Task: estimate the LDA result for Hg4C4PN7 (P1) (remark: doubtful: it includes the strain energy of another functional's geometry).
Answer: energy of mixing from HgCN2 and HgCP2 in the P21/c structure -31.87 meV/atom

Task: estimate the HSE06 result for orthorhombic Al3BAs2P2 (Fmm2).
Answer: volume 19.1 Å³ per atom

Task: estimate the HSE06 result for ScTiZr6Cu4 (I4mm) (-1.2% biaxial strain in the (001) plane).
Answer: volume 18.7 Å³ per atom

Task: estimate the PBEsol result for AlBP2 (P3m1) (at 6 GPa).
Answer: volume 15.0 Å³ per atom